DFT results

the reaction Ru(C2H5)Cp(CO)2* → Ru(C2H4)Cp(CO)2* + H* on Ru(0001) precovered with 10.1 H per nm² (in-plane cell area 1.59 nm²) was studied in harmonic transition-state theory on optB88-vdW//rev-vdW-DF2 (remark: the same calculation in rev-vdW-DF2 missed its lab check on clean surfaces' barriers; the search may have missed a lower arrangement of the layer; may be too fast, as any rise to the separated fragments isn't counted), where its log10 of the rate constant of the forward reaction in s⁻¹ at 200 °C equals 3.9, its log10 of the rate constant of the forward reaction in s⁻¹ at 300 °C equals 5.4, its log10 of the rate constant of the forward reaction in s⁻¹ at 400 °C equals 6.4 and its log10(reaction probability per collision from the gas) at 300 °C, site blocking by the layer ignored equals 0.0. the bond scission of adsorbed BNB that gives BN* and B* on molybdenum (321) was studied in harmonic transition-state theory on r2SCAN+rVV10//rev-vdW-DF2 (remark: the same calculation in rev-vdW-DF2 missed its lab check on barriers; a lower path, on which other bonds change too, may exist), where its log10 of the rate constant of the forward reaction in s⁻¹ at 200 °C equals 7.4, its log10 of the rate constant of the forward reaction in s⁻¹ at 300 °C equals 8.4, its log10 of the rate constant of the forward reaction in s⁻¹ at 400 °C equals 9.1 and its 300 °C reverse rate constant per site at unit coverages, log10(k/s⁻¹) equals 2.2.